Calculated properties

crystal & space group & case & theory & remark & result & measured \\
\hline
thortveitite-type Y$_{2}$Si$_{2}$O$_{7}$ & - & neutral Y self-interstitial (Y$_\text{i}$), 33-atom cell, from the pure elements & SCAN & doubtful: it includes the strain energy of another functional's geometry & ΔE$_{f}$ 4.22 eV & - \\
Al1 Ga1 & R$\bar{3}$m, rhombohedral & (10$\bar{1}$0)-oriented surface, 10.0 Å film & GGA-PBEsol & doubtful & DOS near E$_{F}$ (about ±0.2 eV) 0.393 states/eV per atom & - \\
MgO & - & (110) film, about 10 Å thick, with Zn for the outermost Mg & GGA-PBE & - & theoretical lowest direct bandgap 1.198 eV & - \\
NbSiC2 & P63mc & (10-10) surface, 5.5 Å film & DFT-LDA & - & surface formation energy 1.92 J m⁻² & - \\
C6 Ge3 Si2 Sn1 & Cm, monoclinic & - & SCAN & - & electron band mass 0.31 mₑ & - \\
Al2 Mg3 O6 & R3m, rhombohedral & Ag replacing Mg (Ag$_\text{Mg}$) (site 2 of 3), 1 in 12 & GGA-PBEsol & - & total magnetization of the cell 1 Bohr magnetons; largest atomic spin magnetic moment 0.331 Bohr magnetons & - \\
C54 TiGe2 & Fddd & - & GGA-PBEsol & - & E$_{form}$ -0.53 eV/atom & - \\
Mo1 Re1 W2 & Ama2, orthorhombic & - & SevenNet-0 (machine-learned potential) & - & polycrystalline transverse sound velocity 2.211 km/s; θ$_{D}$ from elastic constants 295.2 K & - \\
Ge1 Se1 Sn1 Te1 & R3m, rhombohedral & neutral Sn vacancy defect (Vac$_\text{Sn}$), 28-atom cell, from the pure elements & DFT-LDA & doubtful: it includes the strain energy of another functional's geometry & ΔE$_{f}$ 1.22 eV & - \\
TlI & Cmcm & - & HSE06@PBE & - & theoretical lowest direct bandgap 2.533 eV & band gap = 2.8 eV \\
Ag6 Ga1 Sn1 & P$\bar{6}$m2, hexagonal & - & GGA-PBEsol & - & E$_{form}$ -0.03 eV/atom & - \\
CdI2-type MgI$_{2}$ & - & Br replacing I (Br$_\text{I}$), 1 in 18 & HSEsol & - & theoretical largest gap near E$_{F}$ 4.505 eV; theoretical gap between the highest occupied and lowest unoccupied levels 4.505 eV & - \\
Al2 Nb1 Ru1 & I$\bar{4}$m2, tetragonal & (100)-oriented surface, 7.9 Å film & GGA-PBE & - & work function Φ 4.35 eV & - \\
Cu1 S2 & Pa$\bar{3}$, cubic & - & GGA-PBEsol & - & cell parameter a 5.720 angstrom; crystallographic density D$_{x}$ 4.532 g/cm^3; mean distance to the closest neighbouring atom 2.164 angstrom; minimum nearest-neighbour distance 2.037 angstrom & a = 5.79 Å (pyrite, synthesized under high pressure), density = 4.24 g/cm³ (pyrite type) \\
Sc2O3 & R-3c & - & GGA-PBEsol & - & cell parameter a 5.312 angstrom; cell length c 14.13 angstrom; crystallographic density D$_{x}$ 3.980 g/cm^3; mean distance to the closest neighbouring atom 2.056 angstrom; average distance from Sc to its 6 nearest neighbors 2.119 angstrom & Sc2O3 (cubic, Ia-3): density = 3.85 g/cm³ \\
α-Ga & - & (010)-oriented surface, 19.1 Å film & GGA-PBEsol & - & surface formation energy 1.03 J m⁻² & Ga (Cmce): mean surface energy = 0.767 J/m² (283 to 293 K) \\
Nb2AsP & Imm2 & (010) surface, 8.5 Å film & RPBE & - & work function Φ 4.44 eV & - \\
Ag1 Cs1 F6 Ga1 K1 & F$\bar{4}$3m, cubic & - & PBE0@PBE & - & theoretical energy band gap 5.30 eV & - \\
Al2 In1 N5 Sc2 & R3m, rhombohedral & Pb replacing In (Pb$_\text{In}$), 1 in 4 & r²SCAN+rVV10+SOC & doubtful: it includes the strain energy of another functional's geometry & ΔE$_{sub}$ 3.39 eV & - \\
Ge2 Hf1 S2 Zr1 & P4mm, tetragonal & Br replacing S (Br$_\text{S}$) (next to 4 Hf and 1 Zr), 1 in 8 & r²SCAN & - & DOS near E$_{F}$ (about ±0.4 eV) 0.221 states/eV per atom & - \\
K1 Li1 O6 Ta2 & C2, monoclinic & - & GGA-PBEsol & - & theoretical largest gap near E$_{F}$ 4.219 eV; theoretical gap between the highest occupied and lowest unoccupied levels 4.219 eV & - \\
zinc-blende AlP & - & (110)-oriented surface, 9.7 Å film & HSE & - & ionization energy 6.26 eV & - \\
B2 CsCl & - & (110)-oriented surface, 5.8 Å film & SevenNet-0 (machine-learned potential) & - & surface formation energy 0.11 J m⁻² & - \\
WTe2 & - & neutral W vacancy in a sheet, 36-atom cell & GGA-PBE & - & total magnetization of the cell 2 Bohr magnetons; largest atomic spin magnetic moment 0.108 Bohr magnetons & - \\